DFT results

When tetragonal Au2CoNb (space group P4/mmm) (lattice parameters set to NbIr2Co values) is calculated with hybrid DFT (HSE06), the density of states within about 0.2 eV of the Fermi level is 0.587 states/eV per atom, the spin polarisation near the Fermi level is 34.87 % and the largest spin moment on one atom is 2.203 μB.
When cubic BIr6Y2 (space group Fm-3m) is calculated with DFT (PBEsol), the density of states within about 0.2 eV of the Fermi level is 0.452 states/eV per atom.